optPBE-vdW gives HfV2Se6 in C2/m a DOS within ~0.2 eV of E_F of 0.445 states/eV per atom, a spin polarisation in the vicinity of the Fermi level of 71.36 % and a largest single-site spin moment (m_max) of 1.192 μ_B.

LAK gives V2Rh2GaAl in P-6m2 a DOS within ~0.2 eV of E_F of 0.483 states/eV per atom.

DFT-r2SCAN gives niobium trialuminide in Pmm2 a DOS within ~0.2 eV of E_F of 0.353 states/eV per atom, a mean Fermi velocity ⟨v_F⟩ of 4.076 10⁵ m/s and an energy relative to the Pm-3m phase of 51.49 meV per atom.

optB88-vdW+SOC gives ThSi2-type YSi2 in I41/amd a DOS within ~0.2 eV of E_F of 0.403 states/eV per atom.